First-principles data

monoclinic Ca2RuSi2(001) [C2/m], 8.8 Å film by optPBE-vdW -> WF 3.20 eV
TaNiGa [P-6m2] by PET-OMat-S (machine-learned potential) -> bulk elastic modulus 176 GPa
TaNb5Mo6 [Immm], (001) surface, 6.8 Å film by r2SCAN meta-GGA -> WF 4.63 eV
In7GaSe5S3 [Pm], sheet, 2 layers by BEEF-vdW (remark: doubtful) -> E_vac − E_VBM 5.91 eV